We ran RPBE on N_i migration along the (011) twin boundary of MnP-structure NiSi (remark: not checked against measurements; some host atoms leave their sites in the lowest form) and found that its defect segregation energy, E_seg, from the NiSi bulk to the boundary (negative for attraction) is -0.42 eV.

We ran r2SCAN + T-matrix and Boltzmann transport on an Ag dopant on a Ge site in zinc-blende GeSi in No. 216 (ordered host, 1×10²⁰ defects per cm³ in charge state -1, excluding free-carrier scattering) (remark: this method missed its lab check on dopants that give free carriers; rough, as its electronic state depends on the k-points; the real, disordered material conducts heat much less well; sensitive to a small gap between the defect's levels) and found that its mode-averaged phonon-defect scattering rate at ν = 0.5 THz is 0.15 ns⁻¹, its mode-averaged phonon-defect scattering rate at ν = 1 THz is 3.5 ns⁻¹, its mode-averaged phonon-defect scattering rate at ν = 1.5 THz is 49 ns⁻¹, its mode-averaged phonon-defect scattering rate at ν = 2 THz is 240 ns⁻¹, its mode-averaged phonon-defect scattering rate at ν = 3 THz is 110 ns⁻¹ and its mode-averaged phonon-defect scattering rate at ν = 4 THz is 78 ns⁻¹.

We ran DFT (r2SCAN) on diffusion of the pair of substitutional As and a vacancy on Si sites along the Σ9 (221)[1-10] symmetric tilt grain boundary in diamond-cubic Si (charge state 0) (remark: not checked against measurements) and found that its Em along [11-4] is 1.59 eV.

We ran r2SCAN+rVV10 on Mg-doped wurtzite ZnS with Mg on 4.17% of cation sites (unstressed, one Zn46Mg2S48 SQS, +P to −P along the lowest unconstrained path located, 48 f.u. switched) and found that its transition-state cell volume normalised by the number of cation sites is 39.95 Å³, its c/a ratio at the transition state is 1.645 and its calculated energy gap (at the transition state) is 2.8 eV.

When an O atom (bonded to 3 Ga and 1 Zn; 2.94 Å from the defect) at interstitial H (charge -1; as H on metal; nearest metals Ga at 1.5 Å, Zn at 2.4 Å, Ga at 2.5 Å, Ga at 2.9 Å and Ga at 3.3 Å) in a-GaZnO (Ga:Zn = 2:1) is calculated with DFT (r2SCAN) (remark: such values missed their lab check; a learned potential made the glass; usually not the lowest form at this charge; the sign means little, as η is near 1), the ¹⁷O C_Q is -1.62 MHz and the asymmetry parameter η of the electric field gradient tensor is 0.95.

We ran r2SCAN+rVV10 on the reaction H2O → OH* + H* (dissociative adsorption) on bare Ge(100) showing the p(2×2) buckled-dimer structure (lateral cell area of 1.28 nm²) (remark: not checked against measurements) and found that its adsorption energy prior to reaction, negative for binding is -0.65 eV, its overall reaction energy, from the separated reactants to the product is -1.09 eV and its reaction energy at the most stable site found, from separated reactants to product is -1.29 eV.

When a C dopant on an O site adjacent to a La dopant on a Hf site in ferroelectric orthorhombic HfO2 (charge -1, at a 4-fold site of O, C1 symmetry, local vibrational mode: the only one, an asymmetric Hf-C-Hf stretch) is calculated with PBEsol at r2SCAN's lattice (remark: its lab check passed, but had no case like this), the ν_harm is 859 cm^-1.

We ran binary-encounter-Bethe (BEB) theory on G0W0 levels//ωB97X-D3(BJ) on gaseous TaHCl (name: chlorohydridotantalum) (remark: not checked against measurements; a ground state's spin is unsure) and found that its peak value of the total electron ionisation cross-section Q_ion is 10.3 Å² and its electron energy at the peak of the ionisation cross section is 60 eV.

We ran r2SCAN+rVV10//rev-vdW-DF2 on the sublimation 1/2 Mg2(C8H11N2)2(tBu)2(s) → MgC12H20N2(g) (C8H11N2 has SMILES CC(C)N=Cc1ccc[n-]1) (molecular crystal in the P-1 structure, primitive cell of 1 formula unit) (remark: the same calculation in rev-vdW-DF2 missed its lab check on differences between like compounds) and found that its E_sub (no ZPE or thermal corrections) is 153.6 kJ mol⁻¹ and its molar sublimation enthalpy Δ_subH_m(298 K) is 149.4 kJ mol⁻¹.

When the reaction Al(N(CH3)2)3* → Al(N(CH3)2)2* + N(CH3)2* on Al-terminated RuAl(100) precovered with 1.9 PF3 per nm² (lateral cell area: 1.61 nm²) is calculated with RPBE//rev-vdW-DF2 (remark: only an estimate, as no saddle converged; a reactant or product has no intact minimum), the transition-state energy referenced to the vapour-phase reactant is -0.20 eV and the ETS(covered) − ETS(clean), both relative to the gas phase is 0.31 eV.

When the surface reaction CH4* → CH3* + H* on CoSi (100), Co/Si-terminated, carrying 6.8 CH3 per nm² beforehand (lateral cell area: 1.17 nm²) is calculated with rev-vdW-DF2 (remark: not checked against measurements; the layer rearranges into a higher form than its reference, and a lower one may exist), the reaction energy for separately adsorbed reactants and products is 0.85 eV.

We ran r2SCAN + T-matrix and Boltzmann transport on a Cr dopant on a Ga site in zinc-blende GaAs (neutral defect with 3 unpaired electrons) (remark: this method missed its lab check; leaves out scattering by the defect's spin or reorientation; rough, as its electronic state depends on the k-points) and found that its defect concentration for a 10% reduction in lattice thermal conductivity at 300 K is 1.4e+18 per cm³ and its defect concentration for a 50% reduction in lattice thermal conductivity at 300 K is 5.3e+19 per cm³.

When In diffusion by exchange with a vacancy in hexagonal Mo1 P1 in No. 187 (substitutional on the P site, paired with V_P) is calculated with DFT (r2SCAN), the QTAIM (Bader) net atomic charge of In at the saddle point is -0.02 e, the μ(In) at the transition state is 0 μB, the transition-state relaxation volume is 7.1 Å³, the shortest In-Mo interatomic distance at the saddle point is 2.47 angstrom and the shortest In-P interatomic distance at the saddle point is 2.47 angstrom.

When the gas-phase oxidative addition Ru(chd)(CO)2 + HBr → RuH(chd)Br(CO)2 (chd: 1,3-cyclohexadiene) is calculated with ωB97X-D3(BJ) (remark: the path may end in a higher isomer of the product), the r(Br···H) in the product (cleaved bond) is 4.06 angstrom, the Mayer bond order (MBO) of the cleaved Br–H bond in the product is 0.02, the d(Ru–Br) of the new bond in the product is 2.58 angstrom, the Mayer bond index for the Ru-Br bond formed in the product is 0.80, the d(Ru–H) of the new bond in the product is 1.58 angstrom and the Mayer bond index for the Ru-H bond formed in the product is 0.79.

We ran DFT (r2SCAN) on Ag at the Σ11 (113)[1-10] symmetric tilt grain boundary in bcc Mo (substituting on the most open Mo site, one solute atom per 0.99 nm²) (remark: this method missed its lab check) and found that its segregation energy ΔE_seg from a bulk Mo substitutional site (negative if bound) is -1.43 eV.

When a loss peak (mostly the O-H stretch of weakly hydrogen-bonded OH bonded to three La; the lower in wavenumber of 2 such) in the infrared difference spectrum (after less before, reacting groups only, field normal to the surface, 20 cm-1 line width) of the step O-H* + O-HfCl3* → (O)2HfCl2* + HCl (earlier: HfCl4 binds at O-H and loses Cl as HCl) on hydroxylated hexagonal La2O3(0001) surface with 10.0 OH/nm² (A_cell = 1.2 nm²) is calculated with r2SCAN+rVV10 (remark: not checked against measurements; one of several forms of this termination; the product may have lower forms), the IR band strength lost per cell, taken as that of one line with the same peak amplitude is 26 km/mol.